The (131) surface of Zr9S (Fddd) was studied in r2SCAN, where its work function equals 3.40 eV.
Within r2SCAN, the (311) PdZn surface (Cmmm) is found to have a work function of 4.56 eV.
The (210) surface of LiCo2Si (Fm-3m) (no spin) was studied in r2SCAN, where its work function equals 3.77 eV.
Within r²SCAN+rVV10, the (103) Mo2Tc surface (I4/mmm) is found to have a work function of 4.77 eV.
Within r²SCAN+rVV10, the (0001) surface of CsSr2As (R-3m) is found to have a work function of 1.74 eV.
Within r2SCAN, the (211) fluorite-type platinum dialuminide surface (Fm-3m) is found to have a work function of 4.21 eV.
Within r2SCAN, the (0001) Sc6Sn2O surface (P-3m1) is found to have a work function of 3.66 eV.
the (20-21) Rh3GaBi2 surface (P-62m) was studied in r2SCAN, where its work function equals 4.36 eV.
Within PBEsol, the (001) HfNb2Sn surface (P4_2/mmc) is found to have a work function of 3.71 eV.
Within r2SCAN, the (221) surface of ScPb3 (Pm-3m) is found to have a work function of 3.82 eV.
the (110) inverse Heusler Fe2CoSi surface was studied in r2SCAN, where its work function equals 4.78 eV.
Within r2SCAN, the (331) TiV2W surface (Fm-3m) is found to have a work function of 4.02 eV.
the (0001) In2Ga3O7 surface (R-3m) was studied in r2SCAN, where its work function equals 3.23 eV.
The (100) surface of TaPdPt2 (P21/m) was studied in r2SCAN, where its work function equals 5.04 eV.
Experimentally, Ga (Cmce) has a work function of 4.12 eV (photoelectric). the (130) gallium surface (Pnnm) was studied in PBEsol, where its work function equals 4.18 eV.
the (101) TaMo3 surface (P4/mmm) was studied in r2SCAN, where its work function equals 4.15 eV.